Calculated properties

| Crystal | Space group | System | Functional | Remark | Result |
|---|---|---|---|---|---|
| HfO<sub>2</sub>/SiO<sub>2</sub> on a Si(110) substrate | - | Si dangling bond (backed by three Si, a centre of the Pb family) near the interface, 0.6 Å into the Si from interface 4, the lower (110) face of Si against SiO2, total charge 0, reaction: Si• + H2 → Si-H + H | r2SCAN + harmonic transition-state theory | one path at one site in one model; the released atom ends up bonded, not free; only H's modes are counted; no tunnelling; the same calculation in HSE06 missed its lab check | forward kinetic isotope effect, k<sub>H</sub>/k<sub>D</sub>, at 125 °C 4.6; forward kinetic isotope effect, k<sub>H</sub>/k<sub>D</sub>, at 400 °C 2.9; reverse H/D kinetic isotope effect at 125 °C 3.8; reverse H/D kinetic isotope effect at 400 °C 2.2 |
| gaseous NiCl2(cod) | - | name: dichloro(1,5-cyclooctadiene)nickel | G0W0@ωB97X-D3(BJ)//ωB97X-D3(BJ) | not checked against measurements | binding energy of occupied level 19, counted from the highest, with levels of like energy grouped 13.4 eV; binding energy of occupied level 20, counted from the highest, with levels of like energy grouped 13.4 eV; binding energy of occupied level 21, counted from the highest, with levels of like energy grouped 13.5 eV; binding energy of occupied level 22, counted from the highest, with levels of like energy grouped 13.5 eV; binding energy of occupied level 23, counted from the highest, with levels of like energy grouped 13.8 eV; binding energy of occupied level 24, counted from the highest, with levels of like energy grouped 13.9 eV |
| rutile germanium(IV) oxide | - | N<sub>O</sub>-Si<sub>Ge</sub> associate, charge 0, spin 1/2, about C2v symmetry, nucleus: Ge with 6 O at 1.88 to 1.93 Å, 4.41 Å from the atom with the most spin | DD-PBE0 on HSE06 geometries | the isotropic part lacks core polarization | isotropic hyperfine coupling A<sub>iso</sub> of the ⁷³Ge nucleus 1.15 MHz; b(⁷³Ge) (hyperfine tensor with A∥ = a + 2b) 0.03 MHz |
| N diffusion into the W(100) surface | - | 1.2 N atoms/nm², from its most stable site up to 2.15 Å deep to that 2.15 to 4.3 Å deep | RPBE on rescaled rev-vdW-DF2 geometries | the same calculation in rev-vdW-DF2 missed its lab check | overall classical barrier height (ZPE excluded) 1.31 eV |
| bare GaN(10-10) | - | N atom (in C6H16NSi; bonded to 2 C and Si, and to Ga of the surface) of reacted SiH3(NiPr2) (split into C6H16NSi (on Ga and N) and H (on Ga)), coverage 1.01 per nm² | HSE06 ΔSCF on r2SCAN+rVV10 geometries | not checked against measurements; other products may be lower | N 1s core-level shift (CLS) referenced to N coordinated by 2 C and Si in gas-phase SiH<sub>3</sub>(NiPr<sub>2</sub>) 0.79 eV |
| BN | F-43m | S on N's site next to a vacancy of B, charge +1, spin 1/2, about Cs symmetry, nucleus: B with 3 N at 1.53 to 1.55 Å and 1 S at 1.89 Å, 3.08 Å from the atom with the most spin | r2SCAN on HSE06 geometries | may be spin-contaminated | ¹¹B quadrupolar coupling constant C<sub>Q</sub> 1.05 MHz; net spin within the atom's Voronoi cell -0.055 electrons |
| thermal ALD of TiSi<sub>2</sub> with TiF<sub>4</sub> precursor followed by SiH<sub>2</sub>I<sub>2</sub> co-reactant on TiSi<sub>2</sub>(021) (C49 phase, Si termination, a < c < b) | - | doses: 10 Pa for 2 s then 100 Pa for 10 s, with 5 s purges | a mean-field microkinetic model on r2SCAN+rVV10//rev-vdW-DF2 (worse than guessing on published processes) | this model missed its lab check; some by-products' volatility is assumed; no growth of TiSi2, with solid TiF3 favoured; that may be false, as this functional puts deposition too far uphill | net Si deposition per ALD cycle at 100 °C 0.00 atoms/nm²; net Ti deposition per ALD cycle at 100 °C 0.00 atoms/nm²; net Si deposition per ALD cycle at 200 °C 0.13 atoms/nm²; net Ti deposition per ALD cycle at 200 °C 0.13 atoms/nm² |
| gas-phase dissociative electron attachment e⁻ + Pd(OH)(dmap) → Pd(OH)⁻ + dmap | - | dmap: 1-dimethylamino-2-propoxo | r2SCAN-D4//ωB97X-D3(BJ) | not checked against measurements | reaction threshold energy from thermochemistry at 0 K 1.73 eV |